First-principles data

the reaction Mo(N(CH3)2)3N* → Mo(N(CH3)2)2N* + N(CH3)2* on Mo/N-terminated β-Mo2N(001) was studied in RPBE//rev-vdW-DF2 (remark: this method puts whole depositions too far uphill), where its reaction energy (each species adsorbed separately) equals 0.03 eV.
Within optB88-vdW//r2SCAN+rVV10, the reaction Hf(NMe2)4 → C8H23HfN4* + H* (by C-H scission, on the surface's metal atoms; Hf(NMe2)4 = tetrakis(dimethylamido)hafnium) on Ru(0001), with a quarter layer of O in hcp hollows (2×2) (1.01 nm² cell) (remark: not checked against measurements) is found to have a reaction energy (from the separated reactants to the adsorbed products) of -2.19 eV.
Within optB88-vdW//rev-vdW-DF2, Al(C2H5)I2* dissociation to AlI2* + C2H5* on Al3Ti(110)-Al (remark: this method puts whole depositions too far uphill) is found to have a reaction energy (each species adsorbed separately) of 0.21 eV.
Within rev-vdW-DF2//r2SCAN+rVV10, the reaction Et2S2 → C2H5S* + C2H5S* (Et2S2 = diethyl disulfide) on clean W(110) (1.13 nm² surface unit cell) (remark: not checked against measurements) is found to have a reaction energy (from the separated reactants to the adsorbed products, with the surface annealed) of -4.95 eV.
Within optB88-vdW//r2SCAN+rVV10, the reaction O-H* + MoF6 → O-MoF5* + HF on Cu2O(100) with a bridging OH density of 5.6 nm⁻², as a model of the native oxide on Cu (1.43 nm² surface unit cell) (remark: not checked against measurements) is found to have a reaction energy (from the separated reactants to the adsorbed products) of -1.78 eV.
the reaction RhO(cod)* → RhO* + cod* on Rh(211) (cod: 1,5-cyclooctadiene) was studied in rev-vdW-DF2 (remark: this method puts whole depositions too far uphill), where its reaction energy (each species adsorbed separately) equals -0.38 eV.
the elementary reaction chain-C6* → CCCCC* + C* over Mo(110) (chain-C6: a chain of bare carbon atoms) was studied in RPBE//rev-vdW-DF2 (remark: not checked against measurements), where its reaction energy (each species adsorbed separately) equals 0.03 eV.
Within r2SCAN+rVV10//rev-vdW-DF2, the surface reaction CH3CHCHC_ads → CH2CHCHC_ads + H_ads on IrAl(110), Al/Ir termination (remark: not checked against measurements) is found to have a reaction energy (each species adsorbed separately) of -0.46 eV.
Within optB88-vdW//rev-vdW-DF2, the reaction Ir(CH2CHCHCH2)(Cp)* + O* → Ir(Cp)* + CH2CHCH(CH2)O* on Ir(111) (remark: this method puts whole depositions too far uphill) is found to have a reaction energy (each species adsorbed separately) of -2.66 eV.
Within RPBE//rev-vdW-DF2, the surface reaction Al(CH3)2Cl_ads → Al(CH3)2_ads + Cl_ads on CoAl(110), Al/Co termination (remark: this method puts whole depositions too far uphill) is found to have a reaction energy (each species adsorbed separately) of -0.19 eV.
Within RPBE//r2SCAN+rVV10, the reaction O-H* + O-Si(nPr)(OMe)2* → (O)2Si(nPr)(OMe)* + MeOH (later ligand exchange; following O-H* + Si(nPr)(OMe)3 → O-Si(nPr)(OMe)2* + MeOH; the grafted Si is bonded to one O of the surface) on OH-terminated amorphous SiO2 (4.1 OH/nm²) (surface cell area 1.45 nm²) (remark: not checked against measurements; one patch of a glass that a learned potential made) is found to have a reaction energy (to the separated products) of 0.11 eV, a reaction energy (to the adsorbed products, before desorption) of 0.01 eV and a desorption energy of the gaseous product of 0.10 eV.
The etch step *AuCl + *Cl → AuCl2(g) (the Au is an adatom, and takes Cl from the terrace) on Au(111) whose terrace holds 0.9 Cl atoms per nm² (surface unit cell of 1.16 nm²) was studied in r2SCAN+rVV10 (remark: not checked against measurements), where its reaction energy (to the adsorbed products, before desorption) equals -0.42 eV.
the reaction Ti(N(CH3)2)2Cl* → Ti(N(CH3)2)Cl* + N(CH3)2* on Al-terminated γ-TiAl(110) was studied in optB88-vdW//rev-vdW-DF2 (remark: this method puts whole depositions too far uphill), where its reaction energy (each species adsorbed separately) equals 0.24 eV.
Within RPBE//r2SCAN+rVV10, the ligand transfer O* + NbCl5 → O-NbCl4* + Cl*, which hands Cl to a top In atom (originally bonded to 5 O) on adsorbate-free In2O3(111) (bixbyite) (surface unit cell of 1.78 nm²) (remark: not checked against measurements; other bonds change too) is found to have a reaction energy (from the separated reactants to the product) of -1.28 eV and a reaction energy (from the separated reactants to the product, at the best site found) of -1.81 eV.
the dissociation of adsorbed N(CH3)2 to adsorbed CH3NCH2 and H on Sc/Si-terminated ScSi(010) (unit cell with c < a < b) was studied in optB88-vdW//rev-vdW-DF2 (remark: not checked against measurements; the program warned about an electronic state), where its reaction energy (each species adsorbed separately) equals 0.25 eV.
The etch step (*N)SiF3 + H2O(g) → *NH + SiF3(OH)(g) (H2O breaking the last Si-N back bond; once the site has reacted with 2 HF) on F/NH-terminated a-Si3N4 (4.3 F/nm², 4.3 NH/nm²) (at the Si atom initially coordinated to three F at 1.57, 1.57 and 1.58 Å and one N at 1.68 Å, breaking the 1.68 Å bond, 1.16 nm² supercell) was studied in r2SCAN+rVV10 (remark: not checked against measurements; its edge-sharing tetrahedra may be unusually reactive; one patch of a glass that a learned potential made; one site of one small amorphous model; the reference surface relaxed to a lower form; the surface is metastable, as it has a lower form), where its reaction energy (from the separated reactants to the separated products) equals 0.08 eV, its reaction energy (from the separated reactants to the adsorbed products, before desorption) equals -0.52 eV and its desorption energy of the gaseous product equals 0.60 eV.
dissociation of adsorbed CH3Cl into CH3* and Cl* on Al-terminated RuAl(100) was studied in rev-vdW-DF2 (remark: not checked against measurements), where its reaction energy (each species adsorbed separately) equals -2.30 eV.
Within rev-vdW-DF2 on r2SCAN+rVV10 geometries, the reaction Si-C + H2O → Si-OH + H-C of one molecule with one Si-C bond in a-SiOCN (11 at.% H, Si40O40N18C10H14 supercell) (one typical scissile bond of 1.88 Å, first coordination shell of the attacked Si: 2 O, 1 N, 1 C, of the leaving C: 2 H, 2 Si at 106°, 106° and 129° from the bond) (remark: the same calculation in r2SCAN+rVV10 missed its lab check on reaction energies; the glass is a bond-switching model) is found to have a reaction energy (from the free gas and the empty glass, negative if favourable) of 0.33 eV.
Within optB88-vdW//rev-vdW-DF2, SiBrI2(ads) → SiI2(ads) + Br(ads) on hexagonal MoSi2(10-11) (Si termination) (remark: not checked against measurements; the surface itself rearranges) is found to have a reaction energy (each species adsorbed separately) of -0.79 eV.
dissociation of adsorbed SiH3CH3 into SiH2CH3* and H* on Si-terminated Mo3Si(110) was studied in r2SCAN+rVV10//rev-vdW-DF2 (remark: not checked against measurements), where its reaction energy (each species adsorbed separately) equals -0.05 eV.
Within HSE06-D3(BJ)//r2SCAN+rVV10, the reaction O-H* + Ru(tmm)(CO)3 → O-Ru(CO)3(tmm·H)* (Ru(tmm)(CO)3 = tricarbonyl(trimethylenemethane)ruthenium) at a full inhibitor layer of acetylacetone (enol) (bound by Hacac + OH* → C5H7O2* + H2O; 3.3 per nm²), less one molecule per cell, on a-HfO2 with a surface OH coverage of 6.7 per nm² (1.19 nm² surface unit cell) (remark: not checked against measurements; one patch of a glass that a learned potential made) is found to have a reaction energy (from the separated reactants to the adsorbed products) of 1.01 eV.
The reaction Hf(NMe2)4 → C8H23HfN4* + H* (by C-H scission; Hf(NMe2)4 = tetrakis(dimethylamido)hafnium) at a full inhibitor layer of butanethiol (bound by BuSH → C4H9S* + ½ H2; 6.1 per nm²), less one molecule per cell, on clean Cu(111) (1.48 nm² surface unit cell) was studied in r2SCAN+rVV10 (remark: not checked against measurements; a product has no bond to the surface, and might desorb), where its reaction energy (from the separated reactants to the adsorbed products) equals 0.57 eV.
the surface reaction CHCHCH_ads → CHCHC_ads + H_ads on TiN(100), N/Ti termination was studied in rev-vdW-DF2 (remark: not checked against measurements), where its reaction energy (each species adsorbed separately) equals 0.70 eV.
Within optB88-vdW//rev-vdW-DF2, the reaction SiH2SiH2* → 2 SiH2* on Si-terminated TaSi2(10-12) (remark: not checked against measurements; an adsorbate has partly split) is found to have a reaction energy (each species adsorbed separately) of -0.05 eV.